Computed values

formula & system & functional & remark & standard deviation over sites of the formation energy (charge -2) [eV] \\
\hline
O interstitial in an amorphous In-Zn mixed oxide (In:Zn = 1:3 by moles of metal) & Fermi level at the conduction band minimum, against ½O2 & DD-PBE0 & a learned potential made the glass; not checked against measurements, and a related check on crystals missed & 0.22 \\